* CaBe2As2 [P-3m1], -1% uniaxial strain along [0001]: PET-OMAD-S+D3(BJ) (machine-learned potential) lowest optical phonon at the zone centre (negative if imaginary) 98.61 cm⁻¹
* YInN2 [P4/nmm]: PET-OMAD-S (machine-learned potential) lowest optical phonon at the zone centre (negative if imaginary) 102.4 cm⁻¹
* Ca2Ti2MnO8 [C2/m], +2% biaxial strain in the (001) plane: PET-OMat-S (machine-learned potential) lowest optical phonon at the zone centre (negative if imaginary) 38.23 cm⁻¹
* PbSe [Cmcm], +2.4% uniaxial strain along [100]: r²SCAN+rVV10 lowest optical phonon at the zone centre (negative if imaginary) 22.23 cm⁻¹
* delafossite CuRhO2 [R-3m], -1.5% biaxial strain in the (0001) plane: SevenNet-0 (machine-learned potential) lowest optical phonon at the zone centre (negative if imaginary) 96.21 cm⁻¹
* CuAu-ordered CuInSe2: DFT (PBEsol) lowest optical phonon at the zone centre (negative if imaginary) 49.94 cm⁻¹
* MgZnO2 [R-3m], +2.4% biaxial strain in the (0001) plane: rigid-ion Morse (force field) lowest optical phonon at the zone centre (negative if imaginary) 177.0 cm⁻¹
* cubic RbCdCl3 [Pm-3m], on the lattice of CsCdCl3: vdW-DF-C09 lowest optical phonon at the zone centre (negative if imaginary) 44.00 cm⁻¹
* W2MoSi6 [C222], -3% biaxial strain in the (010) plane: DFT (PBEsol) lowest optical phonon at the zone centre (negative if imaginary) 160.8 cm⁻¹
* PbMgSeTe [P3m1]: MACE-MPA-0 (machine-learned potential) lowest optical phonon at the zone centre (negative if imaginary) 24.57 cm⁻¹
* Cu6AlGa [Pmm2]: SevenNet-l3i5 (machine-learned potential) lowest optical phonon at the zone centre (negative if imaginary) 84.55 cm⁻¹
* VN [P63mc], on the lattice of AlN: DFT (r2SCAN) lowest optical phonon at the zone centre (negative if imaginary) 142.3 cm⁻¹
* Zn2SnO4 [Pbam]: DFT (PBE) lowest optical phonon at the zone centre (negative if imaginary) 50.73 cm⁻¹
* MgTi [R-3m]: DFT (r2SCAN) lowest optical phonon at the zone centre (negative if imaginary) 126.2 cm⁻¹
* MnP-type IrSi [Pnma], +6.75% shear strain between [100] and [010]: DFT (r2SCAN) lowest optical phonon at the zone centre (negative if imaginary) 81.83 cm⁻¹
* WReO6 [P4/mbm]: PET-OMAD-S (machine-learned potential) lowest optical phonon at the zone centre (negative if imaginary) 37.07 cm⁻¹